First-principles data

SnC in P63mc; PET-OMat-S (machine-learned potential); lowest optical phonon at the zone centre (negative if imaginary) 78.86 cm⁻¹
LaTe in Fm-3m, on the lattice of YTe; LAK; calculated band gap 0.00 eV; vs experiment: unstrained LaTe (NaCl type, Fm-3m): band gap = 0 eV (a metal, no gap)